{"compound": "MgAg₂GeSe₄", "space_group": "Ama2", "method": "vdW-DF", "theoretical band gap [eV]": 0.00}
{"compound": "SbAlO₃", "space_group": "R3m", "method": "vdW-DF3-opt2", "theoretical band gap [eV]": 2.94}
{"compound": "La4AgS7", "space_group": "C2/m", "system": "+2.4% biaxial strain in the (010) plane", "method": "DFT-HSE06", "remark": "doubtful: a missing or small moment may come from starting with too little spin, or none", "theoretical band gap [eV]": 0.00}
{"compound": "Zn₃Ge", "space_group": "Immm", "method": "DFT-PBEsol", "theoretical band gap [eV]": 0.00}
{"compound": "SC16 GaAs", "space_group": "Pa-3", "system": "-1% uniaxial strain along [110]", "observed": "unstrained GaAs (F-43m): band gap = 1.43 eV (bulk)", "method": "DFT-r2SCAN", "theoretical band gap [eV]": 0.00}
{"compound": "Ga2SbAs", "space_group": "Pmn21", "observed": "GaAs0.5Sb0.5 (alloy, F-43m): band gap = 0.81 eV", "method": "MGGAC", "remark": "doubtful: a label or description may not fit the structure that was computed", "theoretical band gap [eV]": 0.99}
{"compound": "ScHf₃Co₈", "space_group": "R3m", "method": "DFT-HSE06", "theoretical band gap [eV]": 0.00}
{"compound": "C₅H₄Br₂OS₂", "space_group": "C2/c", "system": "2 GPa", "method": "HSE06+D3(BJ)", "theoretical band gap [eV]": 3.40}
{"compound": "CePt2P2", "space_group": "I4/mmm", "method": "DFT-PBEsol", "theoretical band gap [eV]": 0.00}
{"compound": "Ag₄Au₅Pd", "space_group": "P2/m", "method": "HSEsol", "theoretical band gap [eV]": 0.00}
{"compound": "TaPd6Zn", "space_group": "P4/mmm", "system": "at 9 GPa", "method": "HSE12s", "theoretical band gap [eV]": 0.00}
{"compound": "C₈H₂₀AsLiO₄", "space_group": "C2/c", "system": "3 GPa", "method": "GW (G0W0@r2SCAN)", "theoretical band gap [eV]": 2.07}
{"compound": "NbSi₂O₆", "space_group": "P-31m", "system": "+0.75% [0001] uniaxial strain", "method": "PBEsol+DMFT", "theoretical band gap [eV]": 0.53}
{"compound": "ScHf₃C₂S₂", "space_group": "P3m1", "method": "DFT-HSE06", "theoretical band gap [eV]": 0.00}
{"compound": "Hf₂ZrN₂", "space_group": "R3m", "system": "2.5 GPa", "method": "DFT-HSE06", "theoretical band gap [eV]": 0.00}
{"compound": "Mg₄Nb₂O₉", "space_group": "P6₃/m", "method": "DFT-PBEsol", "theoretical band gap [eV]": 3.96}